First-principles data

We ran r2SCAN+rVV10 on Ti-substituted HfO2 (monoclinic, P21/c) with a Ti cation fraction of 6.25% (in-plane cell vectors of the polar phase's (001) plane scaled by 0% biaxial strain, own orientation of lowest energy, one special quasi-random Hf30Ti2O64 cell) (remark: not checked against measurements) and found that its ε_r^S (static, mean) is 18.6, its out-of-plane static dielectric constant (constant strain, long axis parallel to the film normal, twofold axis perpendicular to it) is 15.3, its mean high-frequency relative permittivity is 4.74, its smallest principal static relative permittivity, strain-clamped is 14.8, its median principal value of the static relative permittivity tensor, constant strain is 20.1 and its highest principal static relative permittivity at constant strain is 20.8.
We ran r2SCAN+rVV10 with PBEsol's Born charges and ε∞ on a rutile TiO2 supercell (8 formula units) containing 1 oxygen vacancy and 2 Al substituting for Ti (lowest-energy configuration found, (110) film under +2% biaxial strain, space group Cm, ideal rutile axes with a ≤ b, single domain at 0 K and constant strain) (remark: this method missed its lab check; the cell is polar, so this may be a frozen ferroelectric's response; undoped rutile TiO2 comes out much too soft) and found that its Tr(ε_static)/3 is 55.2, its static out-of-plane permittivity is 41.1, its static dielectric constant along a is 43.9, its static relative permittivity along the b axis is 43.9 and its ε_c(0) is 77.9.